[LAK on r2SCAN geometries] amorphous InGaZnO4 of low density (5.53 g/cm³), Zn atom (bonded to 5 O at 1.93 to 2.45 Å), defect-free, quenched sample 5 (remark: such values missed their lab check; a learned potential made the glass): ⁶⁷Zn NMR quadrupolar coupling parameter C_Q = -32.7 MHz